Task: estimate the GLLB-SC result for O3-sodium cobalt oxide.
Answer: electron effective mass 1.43 m_e

Q: What does PBE+D3(BJ) give for CdCl2-type cadmium dibromide (uniaxial strain ε = +1.5% along [11$\bar{2}$0])?
A: The electron effective mass is 0.27 m_e.

Task: estimate the LDA result for Li$_{4}$H$_{3}$I (Pm$\bar{3}$m, cubic).
Answer: electron effective mass 0.62 m_e

Q: What does GGA-PBE give for HfSiC$_{2}$ (P3m1, trigonal) (uniaxial strain ε = -0.8% along [1$\bar{1}$00])?
A: The electron effective mass is 0.37 m_e.

Task: estimate the GGA-PBE result for ScInAl2N4 (P4mm) (on the lattice of ScGaAl2N4).
Answer: electron effective mass 0.25 m_e

Q: What does PBE+D3(BJ) give for wurtzite aluminium nitride (pressure: 4.5 GPa)?
A: The electron effective mass is 0.31 m_e.

Q: What does r²SCAN+D3(BJ) give for AlGaO$_{3}$ (R3m, rhombohedral)?
A: The electron effective mass is 0.34 m_e.

Q: What does revPBE give for ZnMgSSe (P3m1, trigonal) (pressure: 1.5 GPa)?
A: The electron effective mass is 0.19 m_e.

Task: estimate the r²SCAN result for otavite (CdCO3) (R-3c).
Answer: electron effective mass 0.58 m_e

Task: estimate the GGA-PBEsol result for Cs4I3Br (Im-3m).
Answer: electron effective mass 0.28 m_e

Task: estimate the MS2 result for fluorite CdF2 (Fm-3m) (+2.4% biaxial strain in the (001) plane, other dimensions held).
Answer: electron effective mass 0.38 m_e
As measured, unstrained CdF2 (Fm-3m) has an electron mass of 0.4 m_e.

Q: What does GGA-PBE give for half-Heusler titanium nickel stannide?
A: The electron effective mass is 0.76 m_e.
Experimentally, it has an electron mass of 1.9 m_e (half-Heusler, polycrystal, 1.3e+19 carriers per cm³, 298 K, density-of-states, derived from Seebeck coefficient and carrier density, minor Ti6Sn5 and Sn phases, Seebeck and Hall).